When a (010) film of ZrO2 (about 8 Å thick, with Hf for the outermost Zr) is calculated with HSE06@PBE, the calculated band gap is 3.5 eV.

When the (100) surface of tetragonal WTiO₄ (I4̄m2) (film 5.8 angstroms in thickness) is calculated with DFT (LDA), the density of states within about 0.2 eV of the Fermi level is 0.390 states/eV per atom.

When the (100) surface of orthorhombic Si₂CGe (Pmn2₁) (film 6.9 angstroms in thickness) is calculated with DFT-PBEsol, the calculated smallest direct gap is 0.734 eV.

We ran DFT-PBE on the (110) surface of tetragonal Al₂MnCu (P4/mmm) (film 8.0 angstroms in thickness) and found that its net moment is 0.7 μB per atom.